[r2SCAN+rVV10] monoclinic Cs3VO(CO3)(O2)2 (#8): compression modulus = 30 GPa
[r2SCANh] cubic Cs2RbAgF6 (#225): largest atomic magnetic moment = 1.01 Bohr magnetons, saturation magnetisation μ_0M_s = 0.00 T
[DFT (r2SCAN)] rhombohedral Ba3LaFe4O12 (#148): average volume per atom = 12 Å³ per atom
[DFT (r2SCAN)] monoclinic Ba2PbSe4 (#11): calculated E_gap = 0.8 eV
[hybrid DFT (HSE06)] trigonal BeCO3 (#152): calculated E_gap = 8.1 eV
[DFT (r2SCAN)] BaMgPb (P4/nmm): magnetic moment per atom = 0.0 μB/atom
[DFT (r2SCAN)] cubic BaZnH4 (#216): calculated E_gap = 2.8 eV
[DFT-PBE] tetragonal LaPt4B4 (#86): G-modulus = 49 GPa, Young's modulus (Y) = 136 GPa
[DFT (r2SCAN)] monoclinic K6Hg5O8 (#12): E_form = -1.0 eV atom⁻¹
[r2SCAN+U] K2MnO3 (Cmcm): volumetric mass density = 3.00 g/cc; vs experiment: K2MnO3 (phase not stated): density = 3.071 g/cm³ (298 K)
[r2SCAN+U] orthorhombic LiCrTiO4 (#26): largest atomic magnetic moment = 2.41 Bohr magnetons, saturation magnetisation μ_0M_s = 0.00 T, FM stabilisation energy against the most favourable competing order = -8 meV per magnetic atom
[DFT (r2SCAN)] orthorhombic Na2CuAlAs2 (#72): volumetric mass density = 4.07 g/cc, energy above the convex hull of competing phases = -19 meV atom⁻¹, E_coh per atom = 3.12 eV atom⁻¹